DFT results

| compound | space group | case | functional | remark | ΔE_sub [eV] |
|---|---|---|---|---|---|
| Sn₃CuO₄ | #99 | Al(Cu), 1 in every 4 substituted | rVV10 | - | -3.9 |
| ordered Si₀.₁₂₅Ge₀.₈₇₅ | #156 | Al(Ge) (site 5 of 7), 1 in every 28 substituted | PET-OMat-S (machine-learned potential) | - | 0.3 |
| CoNiSi₄ | #166 | Ru(Co), 1 in every 4 substituted | DFT (r2SCAN) | doubtful: it includes the strain energy of another functional's geometry | 0.7 |
| TaTi3Si4 | Pmmm | Ag substituting for Ti (site 1 of 3), 1 in 12 | PET-OMat-S (machine-learned potential) | - | 2.3 |
| Na3Ag2Cl5 | C2/m | Mg substituting for Na (site 1 of 2), 1 in 9 | DFT (r2SCAN) | doubtful: it includes the strain energy of another functional's geometry | 1.9 |
| ordered Ga₀.₄Al₀.₆ | #12 | Li(Ga), 1 in every 16 substituted | PET-MAD-S 1.6 (machine-learned potential) | - | -0.7 |
| NbRh | #123 | Mo(Nb), 1 in every 16 substituted | DFT (LDA) | doubtful: it includes the strain energy of another functional's geometry | 0.3 |
| face-centered cubic palladium | - | Au(Pd), 1 in every 27 substituted | DFT-PBEsol | - | -0.2 |
| VTaNbC3 | P3m1 | Ti substituting for Nb, 1 in 4 | rVV10 | doubtful: it includes the strain energy of another functional's geometry | -1.2 |
| ordered Sn₀.₂Si₀.₈C | #156 | N(C) (site 3 of 5), 1 in every 20 substituted | DFT-PBE | doubtful: it includes the strain energy of another functional's geometry | -0.1 |
| Mg₂CdO₃ | #164 | N(O) (next to 3 Cd and 3 Mg), 1 in every 12 substituted | DFT (LDA) | doubtful: it includes the strain energy of another functional's geometry | 5.1 |
| GeSb2Te4 | R-3m | Sn substituting for Sb, 1 in 8 | DFT (r2SCAN) | doubtful: it includes the strain energy of another functional's geometry | -0.4 |
| BiSb3Se2Te4 | Cm | I substituting for Te (site 1 of 4), 1 in 12 | DFT (LDA) | doubtful: it includes the strain energy of another functional's geometry | -0.3 |
| In3GaN4 | P3m1 | Sn substituting for Ga, 1 in 4 | DFT-PBEsol | - | 1.0 |
| Hg2SeTe | R3m | Zn substituting for Hg (next to 1 Se and 3 Te), 1 in 14 | DFT-PBEsol | - | -0.7 |
| Sr₂TiSnO₆ | #87 | Ga(Sn), 1 in every 4 substituted | SevenNet-l3i5 (machine-learned potential) | - | 0.7 |
| tsumoite (bismuth monotelluride) | - | P(Te) (site 2 of 3), 1 in every 18 substituted | DFT (LDA) | doubtful | 1.2 |
| Hf₂TaWC₃ | #160 | Sc(Ta), 1 in every 4 substituted | DFT-PBE | - | -0.1 |
| Ti₂CrN₃ | #164 | Mo(Ti), 1 in every 8 substituted | DFT-PBEsol | - | 3.0 |
| Cd₃S₂Se | #156 | Al(Cd) (site 5 of 6), 1 in every 18 substituted | SevenNet-l3i5+D3(BJ) (machine-learned potential) | - | -0.9 |
| ordered Cd₀.₇₅Zn₀.₂₅S | #156 | Sb(Zn), 1 in every 4, with -2.4% equibiaxial strain parallel to (0001) in the ordered crystal's frame | SevenNet-l3i5+D3(BJ) (machine-learned potential) | - | 2.0 |
| ordered RuGe₀.₅Si₀.₅ | #123 | Ga(Ge), 1 in every 8 substituted | DFT (r2SCAN) | doubtful: it includes the strain energy of another functional's geometry | -0.7 |
| selenium (Se) | #55 | Cl(Se), 1 in every 32 substituted | DFT-PBE | - | -0.1 |
| AcN | P63mc | O substituting for N, 1 in 24 | DFT (r2SCAN) | - | -3.4 |
| ordered Sn₀.₂Ge₀.₄Si₀.₄ | #8 | As(Si) (site 3 of 4), 1 in every 12 substituted | DFT (LDA) | doubtful | 0.1 |
| defect chalcopyrite mercury thiogallate | - | Al(Hg), 1 in every 5 substituted | DFT (r2SCAN) | - | -0.8 |
| Ti4O5 | I4/m | N substituting for O (5-fold site), 1 in 20 | r2SCAN+D3(BJ)-ATM | doubtful: it includes the strain energy of another functional's geometry | 1.5 |
| CoCdSb₂S₂ | #6 | P(S) (next to 2 Cd, 1 Co and 1 Sb), 1 in every 8 substituted | DFT (LDA) | - | 1.0 |
| Ti₃Se₄ | #176 | P(Se) (4-fold site), 1 in every 16 substituted | BLYP | doubtful: it includes the strain energy of another functional's geometry | 0.7 |
| HfZrTiN₃ | #156 | Bi(Zr), 1 in every 4 substituted | PET-OMat-S (machine-learned potential) | - | 7.2 |
| PtPdSi | I-4m2 | Ag substituting for Pd, 1 in 8 | DFT-PBE | - | 1.6 |
| ordered GaAs₀.₇₅P₀.₂₅ | #215 | Sb(P), 1 in every 4 substituted | MACE-MPA-0+D3(BJ) (machine-learned potential) | - | 0.7 |